{"formula": "AlIrO4", "sg": "I41md", "xc": "r2SCAN", "unit-cell edge length a [Å]": 6.255, "lattice parameter c [Å]": 5.965, "theoretical density [g/cm^3]": 8.059, "mean distance to the closest neighbouring atom [Å]": 1.885}